## SrCuZn3(100) surface in Cmcm, orthorhombic, 6.0 Å thin film
HSE06 results
calculated band gap: 0.0 eV

## VCu2(10-10) surface in P6/mmm, hexagonal, 10.7 Å thin film
MACE-MPA-0 (machine-learned potential) results
surface energy: 1.6 J/m2

## La5Pd2Au in I4/mcm, tetragonal, neutral missing palladium atom (V(Pd)), 32-atom host supercell, chemical potentials taken from the elemental phases
HSE06 results
remark: doubtful: it includes the strain energy of another functional's geometry
formation energy: 2.4 eV

## Zr6CuGe2 in P-62m, hexagonal
PET-OMat-S (machine-learned potential) results
bulk modulus: 110 GPa